## HfMoN₂ [P6̄m2, no. 187], (112̄0)-plane biaxial strain: -1.2%
PET-OMat-S (machine-learned potential) results
E(ε) − E(0): 5.642 meV per atom
average in-plane stress (tensile positive): -6.852 GPa

## ordered Ge₀.₂₅Si₀.₇₅ [P2/m, no. 10], (100)-plane biaxial strain: -1.6%
DFT-PBEsol results
E(ε) − E(0): 6.783 meV per atom
average in-plane stress (tensile positive): -3.418 GPa

## LaNi₂Zn [P6₃/mmc, no. 194], +2.4% biaxial (0001) strain at constant perpendicular cell length
MACE-MPA-0 (machine-learned potential) results
E(ε) − E(0): 11.18 meV per atom
average in-plane stress (tensile positive): 4.208 GPa

## SrPbCrNbO6 [F-43m], -0.75% biaxial strain in the (001) plane
PET-OMat-S (machine-learned potential) results
E(ε) − E(0): 1.512 meV per atom
average in-plane stress (tensile positive): -2.513 GPa

## monoclinic LaTaO₄, under uniaxial strain of -1.5% in the [100] direction
DFT-PBEsol results
E(ε) − E(0): 1.643 meV per atom
applied uniaxial stress (σ > 0 for tension): -2.409 GPa

## SiO₂ [Cmcm, no. 63], (100)-plane biaxial strain: -0.5%
DFT-PBEsol results
E(ε) − E(0): 0.112 meV per atom
average in-plane stress (tensile positive): -0.270 GPa

## ordered In₀.₈₇₅Al₀.₁₂₅N [Pm, no. 6], (001)-plane biaxial strain: +0.5%
DFT-PBE results
E(ε) − E(0): 0.511 meV per atom
average in-plane stress (tensile positive): 1.217 GPa

## Mg2LaNi9 [R-3m], +0.5% biaxial strain in the (0001) plane
PET-OMat-S (machine-learned potential) results
E(ε) − E(0): 0.490 meV per atom
average in-plane stress (tensile positive): 1.141 GPa

## ZrTe₅, atomically thin sheet, isotropic in-plane strain of +1.5%
MACE-MPA-0 (machine-learned potential) results
E(ε) − E(0): 4.708 meV per atom
average in-plane stress σ2D (+ tensile, − compressive): 1.041 N/m

## Co₆PdNi [Pm, no. 6], -4.5% biaxial (001) strain at constant perpendicular cell length
DFT-PBEsol results
remark: doubtful
E(ε) − E(0): 93.17 meV per atom

## Cd₄SSe₂Te [Cm, no. 8], under uniaxial strain of -3% in the [010] direction, other dimensions fixed
Stillinger-Weber (force field) results
E(ε) − E(0): 7.336 meV per atom
applied uniaxial stress (σ > 0 for tension): -2.866 GPa

## pyrophanite (MnTiO₃), (0001)-plane biaxial strain: -4.5%
rigid-ion Morse (force field) results
E(ε) − E(0): 55.84 meV per atom
average in-plane stress (tensile positive): -18.75 GPa

## PbSnI₆ [R3, no. 146], strained +0.75% in shear between [11̄00] and [0001]
PBE+D3(BJ) results
E(ε) − E(0): 0.040 meV per atom
shear component of the stress tensor: 0.042 GPa

## Ti₅CN₄ [R3̄m, no. 166], -3% biaxial (112̄0) strain at constant perpendicular cell length
PET-OMat-S (machine-learned potential) results
E(ε) − E(0): 37.73 meV per atom
average in-plane stress (tensile positive): -22.13 GPa

## ordered W₀.₇₅Mo₀.₂₅O₃ [Pmm2, no. 25], (001)-plane biaxial strain: +0.75%
DFT-PBE results
E(ε) − E(0): 1.878 meV per atom
average in-plane stress (tensile positive): 3.046 GPa

## PtNi₅ [Pmmm, no. 47], under uniaxial strain of -3% in the [001] direction
PET-OMat-S (machine-learned potential) results
E(ε) − E(0): 8.276 meV per atom
applied uniaxial stress (σ > 0 for tension): -8.077 GPa

## InPS₄ [I4̄, no. 82], (100)-plane biaxial strain: +0.75%
MACE-MPA-0 (machine-learned potential) results
E(ε) − E(0): 0.343 meV per atom
average in-plane stress (tensile positive): 0.282 GPa

## BiYO2Te [I4mm], +0.8% uniaxial strain along [100]
PET-OMat-S+D3(BJ) (machine-learned potential) results
E(ε) − E(0): 1.076 meV per atom
applied uniaxial stress (σ > 0 for tension): 2.259 GPa

## Ga₂Al₄As₃Sb₃ [Cm, no. 8], strained +4.5% in shear between [100] and [010]
DFT-PBEsol results
E(ε) − E(0): 6.908 meV per atom
shear component of the stress tensor: 1.905 GPa

## Ag [Fm3̄m, no. 225], under uniaxial strain of +3% in the [110] direction
DFT-PBEsol results
remark: doubtful
E(ε) − E(0): 0.736 meV per atom

## FeNiB₂ [Pmn2₁, no. 31], (001)-plane biaxial strain: +2%
SevenNet-0 (machine-learned potential) results
E(ε) − E(0): 5.684 meV per atom
average in-plane stress (tensile positive): 5.588 GPa

## ordered In₀.₅Ga₁.₅O₃ [Cm, no. 8], (010)-plane biaxial strain: +1%
SevenNet-l3i5 (machine-learned potential) results
E(ε) − E(0): 1.957 meV per atom
average in-plane stress (tensile positive): 2.609 GPa

## TiTaNbCo₉ [Amm2, no. 38], under uniaxial strain of -4.5% in the [001] direction
DFT-PBE results
E(ε) − E(0): 18.77 meV per atom
applied uniaxial stress (σ > 0 for tension): -16.50 GPa

## ordered Sn₀.₁₂₅Ge₀.₁₂₅Si₀.₇₅ [Cm, no. 8], (010)-plane biaxial strain: -0.8%
GFN1-xTB (tight binding) results
E(ε) − E(0): 1.416 meV per atom
average in-plane stress (tensile positive): -1.233 GPa